First-principles data

MACE-MPA-0 (machine-learned potential) run on ordered Sn₀.₂₅Ge₀.₅Si₀.₂₅Se₂ (#3), substitutional Al impurity at the Ge site (Al_Ge) (site 2 of 2), on 1 of 8 sublattice sites finished: ΔE_sub = -1.06 eV
r2SCAN+SOC run on LaPtAl (#62), substitutional Zn impurity at the Pt site (Zn_Pt), on 1 of 8 sublattice sites (remark: doubtful: it includes the strain energy of another functional's geometry) finished: ΔE_sub = 2.27 eV
GGA-PBEsol run on L12 Ag₃In, substitutional Ru impurity at the Ag site (Ru_Ag), on 1 of 24 sublattice sites (remark: doubtful) finished: ΔE_sub = 1.10 eV
DFT-LDA run on Zr₃CuAl₃Ge₂ (#189), substitutional Ga impurity at the Ge site (Ga_Ge), on 1 of 6 sublattice sites (remark: doubtful: it includes the strain energy of another functional's geometry) finished: ΔE_sub = 0.25 eV
WC run on Mg₂TiIn₃S₈ (#166), substitutional Bi impurity at the Mg site (Bi_Mg), on 1 of 4 sublattice sites (remark: doubtful: it includes the strain energy of another functional's geometry) finished: ΔE_sub = 3.26 eV
GGA-PBEsol run on hafnium diantimonide (#140), substitutional Zr impurity at the Hf site (Zr_Hf), on 1 of 8 sublattice sites finished: ΔE_sub = -0.41 eV
HSE06+D3(BJ) run on beta-indium monoselenide (#194), substitutional Zn impurity at the Se site (Zn_Se), on 1 of 16 sublattice sites (remark: doubtful: it includes the strain energy of another functional's geometry) finished: ΔE_sub = 3.49 eV
PET-OMat-S (machine-learned potential) run on ordered Zr₀.₅Ti₁.₅VC₃ (#12), substitutional Fe impurity at the vanadium site (Fe_V), on 1 of 6 sublattice sites finished: ΔE_sub = 2.68 eV